Ga2 Hf1 Mo2 in P4/mbm, No. 127, (101) slab, t_film = 10.6 Å | optB88-vdW (remark: doubtful: it includes the strain energy of another functional's geometry) | surface energy γ: 2.3 J/m²
Nb in Cccm, No. 66, (001) slab, t_film = 21.6 Å | r²SCAN | surface energy γ: 2.0 J/m²; vs experimental value: Nb (Im-3m): mean surface energy 2.1 J/m² (high temperature, printed temperature unit doubtful)
inverse Heusler Mn2CoGa, (110) slab, t_film = 4.0 Å | HISS (remark: doubtful: it includes the strain energy of another functional's geometry) | surface energy γ: 0.5 J/m²
Ag2 Hg1 I2 S1 in Cmc21, No. 36, (100) slab, t_film = 20.3 Å | HSE06 | surface energy γ: 0.1 J/m²
Au1 Li1 P2 in C2/m, No. 12, (010) slab, t_film = 8.0 Å | GGA-PBEsol | surface energy γ: 0.8 J/m²
Au2 Zn4 Zr3 in C2/m, No. 12, (001) slab, t_film = 21.0 Å | GGA-PBEsol | surface energy γ: 1.5 J/m²
Co1 Ru1 Si2 Ta2 in R-3m, No. 166, (11-20) slab, t_film = 3.9 Å | r²SCAN | surface energy γ: 2.0 J/m²
Ge1 K2 Mg1 S4 in I-42m, No. 121, (100) slab, t_film = 7.6 Å | SevenNet-l3i5 (machine-learned potential) | surface energy γ: 0.2 J/m²